DFT results

When orthorhombic Ba2Ta2O7 in Cmcm, orthorhombic (carriers: electrons) is calculated with HSE06 without spin-orbit coupling, at 300 K, the DOS mass of electrons mde (HSE06 w/o SOC) is 1.58 m_e.
We ran HSE06 without spin-orbit coupling, at 300 K on orthorhombic Sr2Nb2O7 in Cmc21, orthorhombic (carriers: electrons) and found that its DOS mass of electrons mde (HSE06 w/o SOC) is 1.32 m_e.